Calculations on an O atom (neighbours Ga at 1.86 Å (which has 4 O), Zn at 1.96 Å (4 O), In at 2.10 Å (4 O); 3.12 Å from the defect) at an O vacancy (charge +1; the missing O was bonded to 2 In and 1 Ga; nearest metals Ga at 1.9 Å, In at 2.0 Å, In at 2.5 Å, Ga at 3.3 Å and In at 3.7 Å) in amorphous InGaZnO<sub>4</sub> with a low mass density of 4.75 g cm⁻³ with LAK on r2SCAN geometries (remark: a learned potential made the glass; this form is never the stable one in HSE06) yield a net s spin on the atom (in its PAW sphere) of 0.005 electrons and a net p spin on the atom (in its PAW sphere) of 0.056 electrons.

With r2SCAN with HSE06 band edges + a hydrogenic model with r2SCAN's band mass, we obtain for a Li interstitial defect in beta-MoSi<sub>2</sub> (growth conditions chosen to minimise the dopant's formation energy, Li chemical potential -0.2 eV referenced to the element) (remark: an unsure finite-size correction; a lower state may be missing; not checked against measurements) a formation energy with Fermi level at valence band top (charge 0) of 4.76 eV.

With rev-vdW-DF2//r2SCAN+rVV10, we obtain for the reaction Ga* + SiCl4(g) → [1 Si in Ga's place, with 1 Cl adsorbed]* + GaCl3(g) at a top Ga atom (originally bonded to 3 O) on bare (010) surface of β-Ga<sub>2</sub>O<sub>3</sub> (1.37 nm^2 surface supercell) (remark: not checked against measurements; the surface is metastable, as it has a lower form) a reaction energy of the conversion of -2.87 eV.

Calculations on the gas-phase reaction GaMe2(acac) → GaMe2 + acac (acac: acetylacetonato) with a collision-limit estimate on ωB97M-V//PBE0-D3(BJ) (remark: not checked against measurements) yield a log10 of an upper bound on the high-pressure rate constant in s⁻¹ (200 °C) of -29.2, a log10 of an upper bound on the high-pressure rate constant in s⁻¹ (300 °C) of -20.5 and a log10 of an upper bound on the high-pressure rate constant in s⁻¹ (400 °C) of -14.4.

With rev-vdW-DF2//r2SCAN+rVV10, we obtain for the reaction 1/2 H2(g) → H(surface) on Si(111) terminated with 1 ML H (one per top Si atom) and carrying an extra 3.5 H/nm² (1.15 nm^2 surface supercell) (remark: r2SCAN+rVV10 missed its lab check on metals; a rebuilt layer, which a real surface needn't reach) a mean reaction energy (from zero up to this coverage) of 0.27 eV and a mean reaction energy (from 1.7 per nm² up to this coverage) of 0.24 eV.

Calculations on a 6-atom Al cluster on 4H-SiC(0001), with one H on each top Si atom (lowest flat-lying form) with r2SCAN+rVV10 yield a shortest Al-Al distance within the cluster of 2.57 Å, a shortest distance to a surface H atom of 2.68 Å, a net Bader charge on the cluster of 0.12 e, a net Hirshfeld spin moment on the cluster of 0.0 μB and an adhesion energy against the free cluster frozen in this shape (positive if bound) of 0.68 eV.

With r2SCAN + harmonic transition-state theory, we obtain for diffusion of interstitial O in Ru<sub>2</sub>Al<sub>3</sub> in I4/mmm (along the fastest axis, parallel to the (001) plane, H<sub>2</sub>O and H<sub>2</sub> partial pressures of 1 bar each, dilute-solution approximation, compound formation neglected) (remark: not checked against measurements) a log10 of the permeability in atoms/(m s) (100 °C) of 0.5, a log10 of the permeability in atoms/(m s) (400 °C) of 9.4 and a log10 of the permeability in atoms/(m s) (800 °C) of 13.6.

With transition-state theory on r2SCAN+rVV10, we obtain for the etch step (*O)2SiF2 + H(g) → (*O)SiHF2 + *O• (H• breaking the Si-O back bond, from the Si side) on a-SiO<sub>2</sub> with 4.1 F atoms/nm² (initial bond lengths of one Si at the site: Si–F 1.56, 1.58 Å and Si–O 1.60, 1.61 Å, 1.60 Å bond cleaved, 1.45 nm² cell) (remark: this method missed its lab check on barriers; a lower path may exist; one patch of a glass that a learned potential made; one site of one small amorphous model; semilocal DFT tends to lower or remove radicals' barriers; the surface is metastable, as it has a lower form) a log10 of the rate of crossing the barrier in s⁻¹ (from the gas at 1 Torr, per free site, 25 °C) of -34.9, a log10 of the rate of crossing the barrier in s⁻¹ (from the gas at 1 Torr, per free site, 250 °C) of -17.6 and a log10 of the rate of crossing the barrier in s⁻¹ (from the gas at 1 Torr, per free site, 600 °C) of -8.4.

Calculations on a C atom (bonded to 3 H and Al) of intact adsorbed AlMe3 on hydroxylated (-111) face of monoclinic-phase HfO<sub>2</sub> bearing 2.3 terminal and 2.3 bridging OH groups per square nanometer (coverage 0.76 × 10¹⁴ cm⁻²) with r2SCAN ΔSCF on r2SCAN+rVV10 geometries (remark: not checked against measurements) yield a core-level C 1s binding-energy shift (relative to C bonded to 3 H and Al in gaseous AlMe3) of -1.76 eV, an initial-state part of the C 1s shift (relative to C bonded to 3 H and Al in gaseous AlMe3) of -0.70 eV and a final-state (screening) part of the C 1s shift (relative to C bonded to 3 H and Al in gaseous AlMe3) of -1.06 eV.

With r2SCAN ΔSCF on r2SCAN+rVV10 geometries, we obtain for a C atom (bonded to 3 C; C-C 1.35 to 1.49 Å; one of 2 alike) of gaseous pentamethylcyclopentadiene (C5Me5H) (isolated molecule) a core-level C 1s binding energy (from the vacuum level, calibrated to one measured line) of 289.59 eV, a core-level C 1s binding-energy shift (relative to C bonded to 4 H in gaseous CH4) of -1.26 eV, an initial-state part of the C 1s shift (relative to C bonded to 4 H in gaseous CH4) of 0.30 eV and a final-state (screening) part of the C 1s shift (relative to C bonded to 4 H in gaseous CH4) of -1.56 eV.

Calculations on one Ar atom in borophosphosilicate glass with three B and two P to 14 Si (modelled as Si28B6P4O75) (at one cell's bottleneck, in a ring of 5 Si, 1 B, 1 P and 7 O atoms, centred 2.24 Å from the nearest atom of the undisturbed glass, closest contact Ar to B 2.65 Å) with rev-vdW-DF2 on r2SCAN+rVV10 geometries (remark: not checked against measurements; the glass is a bond-switching model) yield a barrier to permeation (highest point of the easiest path through the glass, relative to the free gas) of 0.95 eV and a barrier to diffusion (highest point of the easiest path through the glass, relative to the lowest site) of 1.12 eV.

Calculations on the gas-phase reaction MoCl5 + Si(O)(OSiH3)2 → Mo(OSiCl(OSiH3)2)Cl4 (second reactant: a molecular model of a silanone, which is an Si=O; surface modeled: silica) with r2SCAN-D4//ωB97X-D3(BJ) (remark: not checked against measurements) yield a reaction enthalpy at 298 K of -311.8 kJ/mol.